[ωB97M-V/SMD//B3LYP-D4] aqueous cleavage of the Si-C bond of Si(OH)3-CH2SiH3 (a cluster model of SiC or SiCO) by HF with H3O⁺, 3 additional explicit water molecules, 1 M preassociated etchant, direct pathway without an adduct, not the lowest pathway found (remark: this method missed its lab check): largest free energy barrier at 25 °C measured from the reactants or any preceding minimum = 149.8 kJ mol⁻¹
[r²SCAN+rVV10] 5-layer stack of BN in Ab Bc Cb Ba Ac stacking, stacking sequence read from the bottom up, capital letters denote anions (remark: not checked against measurements): electrostatic potential offset of layer 2 relative to layer 1 (averaged over each layer's atoms, layers labelled from the bottom) = 142.4 mV, net electron transfer from layer 1 to the overlying layer 2 = -3.29 ×10¹² cm⁻², electrostatic potential offset of layer 3 relative to layer 2 (averaged over each layer's atoms, layers labelled from the bottom) = 6.4 mV, net electron transfer from layer 2 to the overlying layer 3 = 0.01 ×10¹² cm⁻², electrostatic potential offset of layer 4 relative to layer 3 (averaged over each layer's atoms, layers labelled from the bottom) = 119.5 mV, net electron transfer from layer 3 to the overlying layer 4 = -3.22 ×10¹² cm⁻²
[harmonic transition-state theory on rev-vdW-DF2] Mo(CO)₅* → Mo(CO)₄* + CO* on Mo(110) (remark: this method missed its lab check on barriers; the barrier may be too low, as DFT didn't follow the whole path): log10 of the forward rate constant in s⁻¹ at 200 °C = 10.2, log10 of the forward rate constant in s⁻¹ at 300 °C = 10.6, log10 of the forward rate constant in s⁻¹ at 400 °C = 10.9, 300 °C reverse rate constant per site at unit coverages, log10(k/s⁻¹) = 6.6
[transition-state theory on HSE06-D3(BJ)//r²SCAN+rVV10] (0001) surface of β-Si₃N₄ terminated by F (6.0 nm⁻²) and NH (6.0 nm⁻²), etch step (*N)2(*NH)SiF + HF(g) + HF(g) → (*N)2SiF2···*NH2 + HF(g) (HF adding across the Si-N back bond (to *NH), with a second HF as the proton's relay), simulation cell of 1.50 nm² (remark: r2SCAN+rVV10 missed its lab check on barriers; a lower path may exist): log₁₀ of the surface reaction rate constant k (s⁻¹) from the adsorbed state at 25 °C = -8.4, log₁₀ of the surface reaction rate constant k (s⁻¹) from the adsorbed state at 250 °C = -0.5, log₁₀ of the surface reaction rate constant k (s⁻¹) from the adsorbed state at 600 °C = 3.6
[HSE06-D3(BJ)//r²SCAN+rVV10] bare a-InGaZnO₄, etch step CH3Cl(g) → CH3 (on 1 O) + Cl (on 2 Zn) (CH3Cl breaking its C-Cl bond), surface area of 1.16 nm² per cell (remark: not checked against measurements; one patch of a glass that a learned potential made): E_ads before reaction (negative = bound) = -0.98 eV, ΔE_rxn (separated reactants → product) = -2.38 eV
[DFT (r2SCAN)] Al [Fm-3m], F-O pair (F off-centre on a vacant Al site and interstitial O), 108-site supercell: distance between the fluorine and oxygen atoms in the most energetically favorable arrangement found = 2.33 angstrom
[PBEsol (partly with r²SCAN force constants) + T-matrix and Boltzmann transport] tetragonal GeO₂, point defect Y_Ge, direction-averaged, defect charge -1, carrier-phonon scattering not included (remark: the same calculation in r2SCAN missed its lab check on dopants that give free carriers; the defect's scattering is probably a little low; rough, as an atom is too loosely held to be harmonic): defect concentration for a 10% reduction in lattice thermal conductivity at 300 K = 3.3e+19 cm^-3, defect concentration for a 50% reduction in lattice thermal conductivity at 300 K = 4.9e+20 cm^-3
[ωB97M-V//ωB97X-D3(BJ)] gas-phase oxidative addition RhCp + CH3CH2I → Rh(C2H5)CpI (remark: this method missed its lab check on transition metals' reaction enthalpies): heat of reaction ΔH at 298 K = -240.9 kJ mol⁻¹, reaction free energy ΔG at 100 °C and 1 bar = -171.7 kJ mol⁻¹, reaction free energy ΔG at 200 °C and 1 bar = -152.6 kJ mol⁻¹, reaction free energy ΔG at 300 °C and 1 bar = -133.7 kJ mol⁻¹, reaction free energy ΔG at 400 °C and 1 bar = -114.9 kJ mol⁻¹
[DFT (r2SCAN)] amorphous In-Zn oxide (In:Zn = 1:5), O atom (bonded to 1 In and 3 Zn; 3.06 Å from the defect) at interstitial H (charge +1; as a hydroxyl; nearest metals Zn at 2.4 Å, Zn at 2.4 Å, Zn at 2.6 Å, Zn at 2.7 Å and Zn at 2.7 Å) (remark: such values missed their lab check; a learned potential made the glass): C_Q (e²qQ/h) of ¹⁷O = 1.84 MHz, quadrupole asymmetry parameter η = 0.43
[CCSD(T)//ωB97X-D3(BJ)] gaseous TiCl2Br, name: bromodichlorotitanium (remark: not checked against measurements): vertical electron affinity = 1.68 eV, adiabatic electron affinity EA_ad = 2.05 eV, anion VDE = 2.55 eV
[rev-vdW-DF2//r²SCAN+rVV10] hydroxylated α-Al₂O₃(0001) surface (15.3 bridging OH nm⁻²), reaction O-H* + O-WF5* → (O)2WF4* + HF (later ligand exchange; following O-H* + WF6 → O-WF5* + HF; the grafted W is bonded to one O of the surface), A = 1.37 nm² per surface cell (remark: not checked against measurements): ΔE_rxn (separated products) = 0.39 eV, pre-desorption reaction energy (to adsorbed products) = -0.33 eV, desorption energy of the gaseous product = 0.72 eV
[RPBE//rev-vdW-DF2] elementary step HCOOH* + F* → HCOO* + HF* on Ir(211) (remark: a lower minimum lies just before the saddle; the saddle is mainly another motion than the bond's breaking): energy barrier measured from the isolated adsorbed reactants = 0.12 eV